Formula  Symmetry  System  Functional  Result
Sc4SbTe4  C2/m  neutral vacant Te site (Va_Te) (4-fold site), supercell of 27 atoms  MVS  density of electronic states g(E) within roughly 0.4 eV on either side of the Fermi level 0.504 states/eV per atom
NiAs-type AlAs  -  substitutional Na impurity at the Al site (Na_Al), x_Na = 2.78%  r2SCAN  density of electronic states g(E) within roughly 0.4 eV on either side of the Fermi level 0.245 states/eV per atom
Ba4Ni  Fdd2  neutral O interstitial, 30-atom cell  optPBE-vdW  density of electronic states g(E) within roughly 0.4 eV on either side of the Fermi level 0.991 states/eV per atom
Cu3Au-type TaIr3  -  substitutional Rh impurity at the Ir site (Rh_Ir), 1/24 substitution  PBEsol  density of electronic states g(E) within roughly 0.4 eV on either side of the Fermi level 0.415 states/eV per atom
W5Si3  C2/c  Zr substituting for W (15-fold site), 1 in 20  PBEsol  density of electronic states g(E) within roughly 0.4 eV on either side of the Fermi level 0.520 states/eV per atom
SrPtZn  P4/nmm  neutral Sr-on-Zn antisite defect (Sr_Zn), supercell of 24 atoms  LDA  density of electronic states g(E) within roughly 0.4 eV on either side of the Fermi level 0.375 states/eV per atom
FeCo8Ni  Pm  -  r2SCAN  density of electronic states g(E) within roughly 0.4 eV on either side of the Fermi level 0.846 states/eV per atom; DOS spin polarization near E_F -71.36 %; maximum site-projected spin moment 2.892 μB
Rh3CuAl2  P4/mmm  substitutional Sn impurity at the Al site (Sn_Al), 1/8 substitution  AM05  density of electronic states g(E) within roughly 0.4 eV on either side of the Fermi level 0.536 states/eV per atom